Simulation summary

- MgFeAlO4 (Imma), Cl dopant on an O site (next to 2 Al, 1 Fe and 1 Mg), 1 of 16 replaced: GGA-PBEsol (remark: doubtful: the cell isn't fully relaxed) ΔE_sub 2.64 eV
- MgCd2SSe2 (Cm), Bi substituting for Se (site 4 of 4), 1 in 12: r²SCAN ΔE_sub 3.39 eV
- ScZr4TiSi4 (P4/m), Ga dopant on a Si site, 1 of 16 replaced: DFT-LDA (remark: doubtful: it includes the strain energy of another functional's geometry) ΔE_sub 0.73 eV
- In2Te3 (P1), Al substituting for In (4-fold site), 1 in 14: MACE-MPA-0+D3(BJ) (machine-learned potential) ΔE_sub -0.23 eV
- MgCd2Zn2O5 (I-4m2), Hg substituting for Zn, 1 in 10: r²SCAN ΔE_sub 2.82 eV
- AgCuHgGeS4 (I-4), Ni substituting for Cu, 1 in 4: MACE-MPA-0 (machine-learned potential) ΔE_sub 0.31 eV
- NbIr (Pmma), Ta dopant on a Nb site (site 1 of 2), 1 of 12 replaced: HSE ΔE_sub -0.16 eV
- ordered Hf2.5Zr0.5C2N (P3m1), S dopant on a C site (site 1 of 4), 1 of 16 replaced: r2SCAN+SOC (remark: doubtful: it includes the strain energy of another functional's geometry) ΔE_sub 1.18 eV
- TlHSnF6 (P1), Sb dopant on a Sn site, 1 of 4 replaced: r²SCAN (remark: doubtful: it includes the strain energy of another functional's geometry) ΔE_sub 1.72 eV
- pyrochlore Sc2Si2O7, Cd dopant on a Sc site, 1 of 8 replaced: GGA-PBEsol ΔE_sub 8.07 eV
- Ti4WRu3 (P4/mmm), Mn dopant on a Ti site (8-fold site), 1 of 16 replaced: r2SCAN+rVV10 ΔE_sub 1.58 eV
- SbSI (C2/m), Br dopant on an I site, 1 of 12 replaced: r2SCAN+rVV10 ΔE_sub -0.28 eV
- LaCo (P63/mmc), Ru dopant on a Co site, 1 of 16 replaced: r²SCAN (remark: doubtful: it includes the strain energy of another functional's geometry) ΔE_sub -0.48 eV
- stannite Cu2CdSnS4 (I-42m), Si dopant on a Cu site, 1 of 8 replaced: mBEEF (remark: doubtful: it includes the strain energy of another functional's geometry) ΔE_sub 1.73 eV
- Ti3Al (I4/mmm), Pb substituting for Al, 1 in 9: r2SCAN+SOC ΔE_sub 0.59 eV
- hexagonal InGaO3 (P63/mmc), B substituting for Ga, 1 in 6: GGA-PBEsol ΔE_sub 1.01 eV
- corundum-type V2O3, In dopant on a vanadium site, 1 of 16 replaced: r²SCAN ΔE_sub 2.60 eV
- Y8Si3PTe4 (R-3m), Hf substituting for Y (next to 3 Si and 3 Te), 1 in 16: GGA-PBEsol ΔE_sub 1.05 eV
- MgIrGe (P-62m), Al substituting for Ge (next to 3 Ir and 6 Mg), 1 in 9: GGA-PBEsol ΔE_sub 0.23 eV
- Hf10VSnSb4 (C2), Zr dopant on a Hf site (6-fold site), 1 of 20 replaced: optB86b-vdW (remark: doubtful: it includes the strain energy of another functional's geometry) ΔE_sub -0.29 eV
- Cu2PS4 (I-42m), As substituting for P, 1 in 8: MS0 (remark: doubtful: it includes the strain energy of another functional's geometry) ΔE_sub 1.03 eV
- Fe2Pd9Bi (P4/mmm), Pt dopant on a Pd site (site 2 of 4), 1 of 18 replaced: GGA-PBEsol ΔE_sub -0.17 eV
- Li2BeSiTe4 (I-4), Zn substituting for Li (site 1 of 2), 1 in 8: optB86b-vdW (remark: doubtful: it includes the strain energy of another functional's geometry) ΔE_sub 2.05 eV
- Ba2CoPtO6 (Fm-3m), Cd dopant on a Co site, 1 of 4 replaced: r²SCAN (remark: not the ground state; doubtful: the run may have ended in a false, metastable or unconverged electronic or spin state) ΔE_sub 1.04 eV